Relaxed structures from a DFT study of these cases:
- C on O's site with added H near the interface of amorphous SiO2 on β-Ga2O3(-201)
- C on O's site near the interface of amorphous SiO2 on β-Ga2O3(-201)

They can include metastable forms and reference structures, such as a clean host or a free molecule. Learned potentials proposed many of the starting structures, and made any amorphous part.

A periodic cell (CGa60O155Si33, charge +2), relaxed in r2SCAN:
249
Lattice="10.5862 0 0 0.3246 10.5813 0 0 0 27.0751" pbc="T T T"
Ga 7.996 0.582 0.339
Ga 4.098 6.808 0.294
Ga 10.265 2.888 0.601
Ga 1.766 4.75 0.67
O 9.774 1.11 0.823
O 3.512 5.151 0.875
O 5.817 7.154 0.899
O 8.054 9.381 0.859
O 8.996 6.558 1.034
O 2.057 0.337 1.212
O 1.406 3.039 1.158
O 10.782 8.886 1.232
Ga 6.381 8.824 1.264
O 6.942 1.622 1.388
O 3.034 7.985 1.36
O 4.102 2.367 1.458
O 9.072 3.86 1.546
O 6.289 4.473 1.451
O 5.132 10.09 1.481
O 0.842 5.96 1.68
Ga 0.155 0.07 2.24
Ga 4.556 4.069 2.201
Ga 9.046 8.427 2.212
Ga 5.309 1.193 2.29
Ga 7.444 3.224 2.257
Ga 6.574 6.099 2.326
Ga 2.47 2.079 2.399
Ga 1.476 7.538 2.4
Ga 3.522 9.591 2.375
Ga 9.697 5.45 2.507
O 7.205 7.989 2.951
O 9.531 10.026 3.221
O 0.79 1.491 3.318
O 1.715 9.293 3.309
O 3.486 0.716 3.432
O 5.778 2.854 3.417
O 2.998 3.647 3.431
O 7.962 5.323 3.43
O 5.094 5.653 3.423
O 10.057 7.278 3.392
O 6.344 0.099 3.621
O 8.52 2.276 3.632
O 10.703 4.38 3.736
O 4.524 8.533 3.667
O 2.31 6.535 3.788
Ga 8.036 0.581 4.088
Ga 10.226 2.668 4.152
Ga 1.839 4.809 4.193
Ga 4.038 6.866 4.241
Ga 6.194 9.028 4.209
Ga 5.586 3.057 5.203
Ga 9.948 7.294 5.244
Ga 1.56 9.384 5.186
Ga 3.394 0.912 5.262
Ga 7.763 5.208 5.257
O 7.263 3.544 5.841
O 5.065 1.397 5.86
O 9.439 5.648 5.895
O 1.021 7.759 5.873
O 3.216 9.821 5.855
O 7.916 0.657 5.978
O 2.228 2.109 6.038
O 10.089 2.791 6.038
O 6.576 6.384 6.041
O 8.74 8.46 6.001
O 0.405 10.57 6.01
O 4.463 4.189 6.145
O 1.674 4.907 6.077
O 3.84 7.016 6.106
O 6.023 9.134 6.054
Ga 6.112 0.296 7.004
Ga 8.345 2.417 6.966
Ga 9.414 10.009 6.982
Ga 0.697 1.515 7.054
Ga 2.841 3.64 7.052
Ga 10.488 4.534 7.062
Ga 5.023 5.796 7.08
Ga 2.07 6.652 7.078
Ga 7.205 7.886 7.066
Ga 4.22 8.785 7.112
O 6.798 1.838 7.991
O 7.632 9.647 8.032
O 9.518 1.194 8.056
O 1.094 3.293 8.104
O 8.923 3.946 8.12
O 3.255 5.399 8.128
O 0.524 6.053 8.121
O 5.435 7.549 8.115
O 2.676 8.179 8.143
O 4.89 10.315 8.128
O 1.717 0.466 8.337
O 6.037 4.737 8.344
O 10.36 8.946 8.3
O 3.817 2.566 8.357
O 8.191 6.817 8.373
Ga 5.546 3.009 8.546
Ga 9.925 7.24 8.805
Ga 1.48 9.381 8.839
Ga 7.737 5.114 8.876
Ga 3.394 0.876 8.988
Ga 7.545 9.782 9.85
Ga 9.326 1.509 9.906
Ga 1.049 3.379 9.95
Ga 3.123 5.532 9.971
Ga 5.247 7.712 9.961
O 6.085 0.718 10.357
O 0.504 1.723 10.527
O 5.77 2.904 10.521
O 4.832 5.971 10.495
O 6.949 8.183 10.499
O 9.115 10.407 10.471
O 2.698 3.84 10.601
O 9.769 7.309 10.683
O 1.273 9.439 10.697
O 10.441 4.548 10.832
O 7.61 5.031 10.822
O 1.976 6.736 10.778
O 4.157 8.93 10.782
O 3.231 1.097 10.859
C 6.241 1.798 11.022
Ga 8.9 3.565 11.293
Ga 8.015 7.034 11.65
Ga 10.172 9.215 11.584
Ga 0.395 6.172 11.731
Ga 5.794 4.995 11.819
Ga 2.587 8.304 11.756
Ga 1.374 0.669 11.88
Ga 3.383 2.763 12.065
Ga 4.428 10.383 12.147
O 8.611 8.724 12.455
O 10.32 0.142 12.693
O 6.396 6.504 12.659
O 4.244 4.347 12.755
O 0.696 7.895 12.83
O 2.756 9.945 12.766
O 1.798 2.284 12.946
O 4.533 1.502 13.009
Ga 6.306 1.904 13.001
O 1.428 5.12 12.955
O 9.053 6.1 12.982
O 3.65 7.224 12.986
O 9.556 2.968 13.165
O 5.679 9.398 13.177
O 6.778 3.642 13.427
Ga 9.273 1.215 13.641
Ga 0.675 3.579 13.648
Ga 3.095 5.619 13.578
Ga 7.455 9.433 13.626
O 7.497 0.672 13.728
Ga 5.345 7.629 13.734
Si 8.482 6.641 14.441
Si 0.579 7.944 14.469
O 7.354 7.842 14.568
Si 7.003 3.985 15.033
O 1.635 6.853 15.022
O 0.93 9.438 14.964
O 9.774 7.396 15.104
O 7.882 5.326 15.217
O 0.621 4.221 15.363
O 4.776 7.287 15.417
O 9.418 0.627 15.555
O 7.695 2.627 15.638
O 3.088 5.124 15.595
O 5.539 4.118 15.72
Si 1.436 5.488 15.909
Si 0.621 10.489 16.137
O 1.285 1.157 16.346
Si 8.165 1.331 16.484
O 3.283 2.82 16.473
Si 4.136 4.178 16.501
Si 4.856 8.098 16.776
O 3.937 9.463 16.842
O 6.97 0.331 16.88
O 6.405 8.512 17.104
O 0.911 5.913 17.343
Si 2.2 2.042 17.387
O 0.463 9.622 17.456
O 9.005 1.716 17.779
O 4.31 4.687 18.018
O 4.262 7.248 18.033
Si 6.806 9.782 18.01
O 8.16 4.142 18.177
O 3.119 1.121 18.312
Si 3.857 10.155 18.328
O 1.314 2.983 18.353
O 6.453 6.092 18.748
Si 10.752 6.288 18.747
O 9.131 6.448 18.696
O 5.424 10.134 18.831
Si 8.508 2.751 18.923
Si 4.841 5.996 18.865
Si 0.998 9.245 18.958
O 8.049 9.504 19.002
Si 7.894 5.471 19.086
O 2.588 9.492 19.118
O 0.765 7.684 19.239
O 7.111 2.21 19.539
O 0.556 5.099 19.748
Si 0.665 3.488 19.773
O 9.76 2.863 19.924
O 10.566 10.126 19.868
Si 9.014 9.798 20.288
O 4.317 6.017 20.383
O 7.873 4.982 20.62
Si 6.926 1.58 21.04
O 8.057 0.441 21.104
O 1.5 3.088 21.064
O 5.441 0.976 21.21
O 9.127 8.546 21.302
O 3.298 10.358 21.72
Si 7.29 4.376 22.019
Si 4.398 5.651 21.984
O 7.324 2.756 22.065
Si 4.152 0.849 22.184
O 5.731 4.757 22.171
O 3.56 2.325 22.358
Si 2.36 3.381 22.404
O 3.042 4.845 22.374
O 0.904 8.826 22.536
Si 9.847 8.667 22.764
Si 2.174 9.824 22.831
O 4.537 6.934 22.96
O 8.272 4.952 23.149
O 1.197 0.618 23.344
O 9.278 10.023 23.464
O 4.697 0.413 23.638
O 9.35 7.361 23.58
O 1.416 3.155 23.728
O 3.099 9.219 24.005
Si 8.284 6.244 24.124
O 6.755 6.689 24.257
Si 0.878 1.774 24.401
Si 5.231 7.176 24.439
O 9.88 1.636 24.715
Si 4.428 9.911 24.663
Si 8.984 0.254 24.86
O 5.49 8.737 24.854
O 7.655 0.703 25.63
O 8.732 5.799 25.594
O 4.284 6.566 25.584
O 1.583 1.497 25.854
O 9.941 9.712 25.874
O 3.729 0.032 26.076
O 0.264 7.233 26.282
O 1.822 9.406 26.3
Si 2.233 0.226 26.645
O 0.142 4.629 26.686
Si 9.813 6.047 26.739
Si 0.393 8.791 26.651

A periodic cell (CGa60O155Si33, charge +2), relaxed in r2SCAN:
249
Lattice="10.5862 0 0 0.3246 10.5813 0 0 0 27.0751" pbc="T T T"
Ga 7.991 0.588 0.347
Ga 4.095 6.805 0.291
Ga 10.264 2.887 0.61
Ga 1.763 4.75 0.669
O 9.773 1.109 0.829
O 3.51 5.15 0.876
O 5.815 7.158 0.889
O 8.049 9.388 0.871
O 8.979 6.546 1.043
O 2.056 0.336 1.215
O 1.409 3.036 1.152
O 10.766 8.888 1.245
Ga 6.373 8.828 1.259
O 6.943 1.63 1.4
O 3.028 7.985 1.359
O 4.108 2.376 1.471
O 6.295 4.475 1.457
O 5.13 10.098 1.489
O 9.075 3.855 1.562
O 0.837 5.957 1.681
Ga 4.56 4.078 2.215
Ga 9.034 8.443 2.236
Ga 0.143 0.077 2.256
Ga 5.311 1.202 2.302
Ga 7.443 3.23 2.275
Ga 6.583 6.106 2.321
Ga 2.468 2.085 2.402
Ga 1.472 7.536 2.401
Ga 3.515 9.597 2.371
Ga 9.698 5.448 2.511
O 7.194 7.994 2.951
O 9.515 10.044 3.243
O 0.784 1.504 3.326
O 1.707 9.299 3.309
O 3.478 0.725 3.44
O 5.784 2.868 3.444
O 2.992 3.647 3.435
O 7.967 5.323 3.443
O 5.092 5.666 3.403
O 10.057 7.277 3.391
O 6.338 0.111 3.625
O 8.516 2.289 3.656
O 4.509 8.542 3.668
O 10.697 4.385 3.757
O 2.307 6.528 3.784
Ga 8.017 0.603 4.119
Ga 10.221 2.673 4.18
Ga 1.839 4.806 4.208
Ga 4.036 6.867 4.232
Ga 6.18 9.043 4.203
Ga 5.594 3.07 5.24
Ga 9.962 7.283 5.241
Ga 1.557 9.398 5.183
Ga 3.395 0.934 5.266
Ga 7.787 5.195 5.268
O 5.063 1.41 5.876
O 7.271 3.55 5.888
O 9.45 5.652 5.937
O 1.04 7.754 5.853
O 8.738 8.471 5.931
O 3.203 9.848 5.869
O 0.071 0.019 5.975
O 7.873 0.702 6.017
O 6.591 6.377 6.027
O 6.012 9.155 6.044
O 2.243 2.121 6.087
O 10.074 2.799 6.07
O 4.454 4.232 6.104
O 1.671 4.901 6.09
O 3.855 7.025 6.092
Ga 9.42 10.005 6.93
Ga 7.218 7.888 7.009
Ga 6.093 0.358 7.065
Ga 0.682 1.536 7.065
Ga 8.297 2.436 7.056
Ga 2.883 3.653 7.079
Ga 10.508 4.517 7.084
Ga 5.055 5.783 7.079
Ga 2.09 6.658 7.051
Ga 4.245 8.793 7.068
O 9.482 1.16 8.043
O 7.657 9.63 7.958
O 6.731 1.893 8.148
O 3.274 5.404 8.081
O 5.461 7.574 8.068
O 2.719 8.177 8.146
O 1.068 3.286 8.151
O 8.951 3.923 8.213
O 0.569 6.025 8.175
O 10.441 8.876 8.166
O 4.894 10.333 8.151
O 1.672 0.479 8.354
O 3.868 2.614 8.395
O 6.078 4.766 8.388
O 8.226 6.837 8.36
Ga 9.961 7.235 8.818
Ga 1.499 9.364 8.843
Ga 3.364 0.922 8.936
Ga 5.546 3.094 8.933
Ga 7.784 5.136 8.925
Ga 7.715 9.538 9.749
Ga 9.255 1.242 9.885
Ga 3.031 5.573 9.89
Ga 5.182 7.798 9.879
Ga 0.842 3.427 9.998
O 9.371 10.019 10.25
O 4.691 6.119 10.438
O 6.911 8.105 10.457
O 6.624 0.496 10.626
O 0.273 1.792 10.595
O 2.513 3.948 10.584
O 1.979 6.835 10.729
O 9.766 7.266 10.712
O 1.335 9.456 10.712
O 3.17 1.153 10.79
O 5.405 3.322 10.836
O 4.193 9.042 10.758
C 7.426 1.449 10.897
O 7.613 5.124 10.865
O 10.291 4.566 11.028
Ga 7.93 7.068 11.65
Ga 5.6 5.06 11.669
Ga 0.505 6.197 11.665
Ga 2.661 8.398 11.732
Ga 10.235 9.143 11.659
Ga 1.393 0.734 11.847
Ga 3.549 2.858 11.849
Ga 4.478 10.482 12.126
Ga 8.778 4.322 12.193
Ga 6.425 2.137 12.487
O 8.581 8.709 12.457
O 6.319 6.494 12.628
O 10.314 0.174 12.666
O 4.738 1.579 12.785
O 1.931 2.325 12.843
O 4.187 4.442 12.829
O 2.799 10.035 12.757
O 0.647 7.876 12.855
O 1.408 5.191 12.994
O 3.596 7.311 12.999
O 8.921 6.018 13.061
O 5.655 9.417 13.17
O 9.65 2.996 13.271
O 7.04 3.72 13.347
O 7.476 0.758 13.595
Ga 9.247 1.22 13.637
Ga 0.85 3.546 13.646
Ga 3.082 5.695 13.615
Ga 7.422 9.525 13.585
Ga 5.322 7.659 13.709
Si 8.383 6.662 14.533
Si 0.542 7.921 14.493
O 7.311 7.888 14.548
Si 7.006 3.954 15.015
O 0.881 9.426 14.954
O 1.605 6.854 15.067
O 9.728 7.366 15.109
O 7.81 5.337 15.299
O 0.687 4.177 15.363
O 4.775 7.259 15.392
O 9.376 0.6 15.549
O 7.689 2.62 15.648
O 5.495 4.035 15.577
O 3.097 5.154 15.638
Si 1.445 5.467 15.935
Si 0.584 10.477 16.131
O 1.245 1.15 16.324
O 3.25 2.809 16.436
Si 8.133 1.31 16.482
Si 4.143 4.141 16.454
Si 4.839 8.054 16.763
O 3.913 9.413 16.836
O 6.941 0.305 16.871
O 6.384 8.476 17.106
Si 2.176 2.028 17.359
O 0.876 5.872 17.356
O 0.451 9.603 17.449
O 8.975 1.688 17.778
O 4.406 4.619 17.971
O 4.247 7.18 18.006
Si 6.782 9.755 18.004
O 8.148 4.125 18.187
O 3.102 1.096 18.264
O 1.305 2.965 18.345
Si 3.836 10.131 18.309
O 9.127 6.429 18.721
Si 4.853 5.944 18.845
O 6.463 6.093 18.77
Si 10.745 6.263 18.766
O 5.4 10.112 18.819
Si 8.491 2.728 18.924
Si 0.984 9.226 18.954
O 8.027 9.482 18.998
Si 7.892 5.449 19.106
O 2.572 9.48 19.114
O 0.765 7.663 19.236
O 7.095 2.193 19.546
Si 0.656 3.46 19.77
O 0.554 5.072 19.764
O 9.751 2.835 19.915
O 10.546 10.1 19.859
Si 8.995 9.773 20.284
O 4.304 5.948 20.357
O 7.871 4.948 20.636
Si 6.911 1.554 21.044
O 8.045 0.418 21.1
O 1.489 3.049 21.058
O 5.429 0.942 21.211
O 9.109 8.525 21.302
O 3.283 10.33 21.72
Si 7.28 4.343 22.032
Si 4.386 5.616 21.969
O 7.31 2.724 22.076
Si 4.136 0.822 22.182
O 5.72 4.726 22.169
O 3.551 2.301 22.345
Si 2.347 3.353 22.397
O 3.027 4.818 22.362
O 0.884 8.806 22.536
Si 9.826 8.647 22.767
Si 2.157 9.799 22.832
O 4.521 6.903 22.941
O 8.259 4.918 23.165
O 1.185 0.597 23.342
O 9.257 10.001 23.47
O 4.673 0.397 23.641
O 9.33 7.337 23.576
O 1.405 3.132 23.721
O 3.08 9.194 24.007
Si 8.267 6.221 24.128
O 6.735 6.658 24.245
Si 0.868 1.753 24.399
Si 5.212 7.153 24.424
O 9.87 1.617 24.713
Si 4.411 9.886 24.661
O 5.48 8.715 24.829
Si 8.968 0.24 24.863
O 7.643 0.699 25.637
O 8.712 5.792 25.603
O 4.267 6.557 25.577
O 1.582 1.481 25.848
O 9.922 9.703 25.881
O 4.044 10.58 26.079
O 0.243 7.229 26.292
O 1.802 9.398 26.309
Si 2.224 0.212 26.648
O 10.716 4.625 26.691
Si 9.795 6.04 26.748
Si 0.373 8.785 26.664

A periodic cell (CGa60O155Si33), relaxed in r2SCAN:
249
Lattice="10.5862 0 0 0.3246 10.5813 0 0 0 27.0751" pbc="T T T"
Ga 4.122 6.857 0.312
Ga 8.013 0.614 0.369
Ga 10.286 2.913 0.635
Ga 1.784 4.785 0.683
O 9.803 1.129 0.825
O 3.538 5.184 0.846
O 5.849 7.194 0.902
O 8.07 9.414 0.888
O 8.987 6.558 1.043
O 1.451 3.049 1.109
O 2.084 0.348 1.214
Ga 6.4 8.86 1.329
O 10.782 8.906 1.254
O 6.96 1.661 1.405
O 3.058 8.023 1.376
O 4.139 2.397 1.47
O 6.317 4.494 1.457
O 5.156 10.132 1.512
O 9.091 3.885 1.566
O 0.855 6.006 1.67
Ga 4.583 4.104 2.22
Ga 0.178 0.098 2.267
Ga 5.338 1.231 2.336
Ga 7.465 3.255 2.299
Ga 6.612 6.124 2.324
Ga 9.06 8.48 2.264
Ga 2.497 2.113 2.397
Ga 1.505 7.563 2.426
Ga 3.552 9.623 2.411
Ga 9.718 5.486 2.529
O 7.229 8.019 2.977
O 9.55 10.076 3.248
O 0.814 1.546 3.297
O 1.742 9.328 3.316
O 3.51 0.755 3.45
O 3.007 3.69 3.398
O 7.983 5.342 3.444
O 5.115 5.692 3.394
O 10.075 7.311 3.405
O 5.802 2.887 3.456
O 6.389 0.113 3.628
O 8.556 2.296 3.635
O 0.161 4.404 3.717
O 4.57 8.555 3.677
O 2.361 6.543 3.769
Ga 8.058 0.625 4.157
Ga 10.251 2.706 4.178
Ga 1.874 4.833 4.23
Ga 4.079 6.886 4.268
Ga 6.227 9.062 4.267
Ga 1.589 9.425 5.207
Ga 3.442 0.945 5.291
Ga 5.62 3.092 5.269
Ga 7.796 5.251 5.287
Ga 9.965 7.35 5.275
O 7.31 3.576 5.845
O 1.077 7.768 5.818
O 0.091 0.054 5.939
O 5.116 1.413 5.869
O 9.485 5.685 5.882
O 3.255 9.85 5.857
O 7.913 0.739 6.029
O 10.122 2.837 6.042
O 6.607 6.428 6.05
O 8.734 8.537 5.962
O 2.293 2.155 6.061
O 4.461 4.265 6.082
O 1.708 4.928 6.088
O 3.884 7.044 6.11
O 6.04 9.189 6.093
Ga 0.729 1.563 7.031
Ga 9.436 10.061 6.988
Ga 6.121 0.397 7.13
Ga 8.324 2.482 7.061
Ga 2.926 3.671 7.116
Ga 10.535 4.562 7.075
Ga 5.07 5.796 7.114
Ga 2.108 6.68 7.071
Ga 7.223 7.958 7.103
Ga 4.27 8.816 7.124
O 9.569 1.207 8.002
O 6.77 1.939 8.118
O 1.127 3.313 8.116
O 8.962 3.994 8.115
O 3.29 5.423 8.107
O 0.563 6.086 8.118
O 5.479 7.582 8.111
O 2.736 8.195 8.133
O 10.498 8.904 8.111
O 7.659 9.735 8.079
O 4.908 10.363 8.176
O 1.731 0.482 8.295
O 8.252 6.877 8.318
O 3.938 2.615 8.404
O 6.082 4.728 8.36
Ga 9.971 7.297 8.817
Ga 1.535 9.388 8.843
Ga 7.777 5.183 8.857
Ga 3.381 0.948 8.984
Ga 5.613 3.064 9.049
Ga 9.498 1.262 9.854
Ga 3.096 5.584 9.948
Ga 0.979 3.427 9.976
Ga 5.269 7.792 9.957
Ga 7.649 9.911 9.953
O 9.434 10.056 10.19
O 0.552 1.738 10.528
O 4.771 6.09 10.466
O 6.96 8.292 10.471
O 2.631 3.918 10.578
O 7.619 5.255 10.741
O 9.793 7.308 10.673
O 1.369 9.411 10.682
O 3.244 1.121 10.823
O 6.887 1.063 10.778
O 10.319 4.552 10.792
O 1.958 6.766 10.763
O 4.191 9.005 10.773
O 5.456 3.296 10.928
C 8.156 1.936 11.077
Ga 8.69 3.89 11.584
Ga 7.967 7.087 11.609
Ga 10.265 9.15 11.627
Ga 0.387 6.147 11.683
Ga 2.639 8.345 11.732
Ga 5.631 5.009 11.788
Ga 1.437 0.729 11.94
Ga 3.536 2.844 11.946
Ga 4.465 10.428 12.172
Ga 6.354 2 12.442
O 8.604 8.77 12.419
O 6.34 6.51 12.602
O 10.375 0.133 12.682
Ga 9.022 1.321 12.777
O 0.67 7.862 12.828
O 2.793 9.979 12.782
O 4.66 1.531 12.863
O 1.917 2.333 12.897
O 4.131 4.455 12.87
O 8.965 6.057 12.924
O 1.349 5.141 12.952
O 3.612 7.294 12.996
O 9.608 3.082 13.125
O 5.682 9.393 13.178
O 6.806 3.646 13.307
O 7.423 0.754 13.603
Ga 0.727 3.531 13.643
Ga 2.994 5.71 13.597
Ga 7.469 9.519 13.619
Ga 5.352 7.637 13.709
Si 8.412 6.592 14.4
Si 0.537 7.88 14.464
O 7.353 7.854 14.52
Si 6.957 3.892 14.935
O 1.625 6.793 15.003
O 0.89 9.357 14.97
O 9.749 7.266 15.072
O 7.784 5.282 15.159
O 0.667 4.155 15.378
O 4.78 7.256 15.39
O 7.67 2.595 15.611
O 5.485 4.007 15.638
O 9.243 0.354 15.655
O 3.078 5.123 15.697
Si 1.434 5.441 15.929
Si 0.477 10.419 16.11
O 1.131 1.125 16.305
Si 8.095 1.252 16.403
O 3.217 2.753 16.457
Si 4.118 4.086 16.472
Si 4.82 8.04 16.76
O 3.879 9.387 16.847
O 6.825 0.352 16.887
O 6.35 8.481 17.142
Si 2.083 1.983 17.319
O 0.851 5.916 17.332
O 0.515 9.53 17.448
O 8.885 1.678 17.744
O 4.368 4.565 18.006
O 4.21 7.143 17.984
Si 6.728 9.794 18
O 8.093 4.134 18.173
O 2.96 1.038 18.27
O 1.247 2.951 18.323
Si 3.784 10.101 18.315
Si 10.7 6.266 18.734
O 9.082 6.444 18.691
Si 4.815 5.913 18.824
O 6.421 6.092 18.776
O 5.344 10.131 18.835
Si 8.42 2.715 18.869
Si 0.988 9.184 18.951
O 7.979 9.529 19.008
Si 7.857 5.457 19.083
O 2.58 9.396 19.168
O 0.724 7.634 19.287
O 7.034 2.213 19.556
Si 0.577 3.446 19.727
O 0.478 5.057 19.722
O 10.548 10.086 19.841
O 9.676 2.822 19.878
O 4.278 5.946 20.348
Si 8.991 9.802 20.256
O 7.857 4.98 20.629
Si 6.926 1.563 21.048
O 8.1 0.469 21.089
O 1.381 3.078 21.055
O 5.482 0.878 21.28
O 9.079 8.564 21.302
O 3.302 10.302 21.713
Si 4.372 5.613 21.947
Si 7.274 4.361 22.014
O 3.535 2.322 22.144
O 7.306 2.742 22.082
Si 4.122 0.836 22.154
O 5.71 4.734 22.167
Si 2.325 3.356 22.331
O 3.01 4.819 22.344
O 0.874 8.805 22.526
Si 9.811 8.673 22.753
Si 2.154 9.793 22.809
O 4.506 6.897 22.926
O 8.252 4.937 23.155
O 1.178 0.601 23.287
O 9.269 10.027 23.482
O 9.313 7.362 23.567
O 4.529 0.545 23.69
O 1.468 3.11 23.711
O 3.058 9.206 24.01
Si 8.265 6.234 24.123
O 6.729 6.657 24.256
Si 0.92 1.736 24.385
Si 5.221 7.204 24.382
O 5.529 8.789 24.632
Si 4.397 9.912 24.636
O 9.927 1.621 24.735
Si 8.997 0.261 24.878
O 8.725 5.802 25.594
O 4.283 6.702 25.584
O 7.68 0.737 25.651
O 1.675 1.438 25.803
O 9.934 9.712 25.89
O 4.086 10.482 26.119
O 0.238 7.243 26.287
O 1.811 9.386 26.318
Si 2.264 0.18 26.66
O 0.144 4.648 26.697
Si 0.378 8.792 26.678
Si 9.799 6.051 26.753
